Task: estimate the r2SCAN+rVV10 result for a shorted capacitor of wurtzite Al0.67Sc0.33N (0001) between Mo(110) electrodes (8 cation planes thick, ordered alloy with zigzag chains of the rarer cation, bcc Mo strained to fit the film, single domain, with In in place of all the outermost cations at its top interface, polarized away from the top interface, at the interface that the polarization points toward) (remark: not checked against measurements; an interface reacted).
Answer: number of contacts per unit area between film N and electrode Mo atoms 1.2 per nm², minimum N(film)–Mo(electrode) interatomic distance d_min 2.55 Å, average N(film)–Mo(electrode) contact distance 2.55 Å, number of contacts per unit area between film Al and electrode Mo atoms 15.7 per nm², minimum Al(film)–Mo(electrode) interatomic distance d_min 2.75 Å and average Al(film)–Mo(electrode) contact distance 2.93 Å

Q: What does r2SCAN+rVV10 give for (0001)-oriented wurtzite-type Al0.86Sc0.14N between Mo-terminated MoN(0001) electrodes at zero bias (8 cation planes thick, ordered alloy with zigzag chains of the rarer cation, NiAs-type MoN strained to fit the film, abrupt single-domain model, at the interface that the polarization points away from) (remark: not checked against measurements)?
A: The number of contacts per unit area between film N and electrode Mo atoms is 21.4 per nm², the minimum N(film)–Mo(electrode) interatomic distance d_min is 2.14 Å, the average N(film)–Mo(electrode) contact distance is 2.35 Å, the number of contacts per unit area between film Al and electrode Mo atoms is 19.7 per nm², the minimum Al(film)–Mo(electrode) interatomic distance d_min is 2.70 Å and the average Al(film)–Mo(electrode) contact distance is 2.99 Å.